Simulation summary

| Crystal | Symmetry | System | Method | Remark | Isotropic ⁹¹Zr hyperfine coupling a [MHz] |
|---|---|---|---|---|---|
| monoclinic ZrO₂ | P2₁/c | vacant O site adjacent to a H interstitial defect, charge -2, spin 1/2, on the O site with 4 Zr at a mean 2.21 Å, about C1 symmetry, nucleus: Zr with 1 H at 1.98 Å and 6 O at 2.12 to 2.31 Å, 3.28 Å from the atom with the most spin | PBEsol on HSE06 geometries | hardly checked against measurements for such a metal; much of the isotropic part may be the PAW potential's error; the isotropic part is numerically unsure by about 3 MHz; the orbital term is left out, and may be large; the isotropic part lacks core polarization | 6.35 |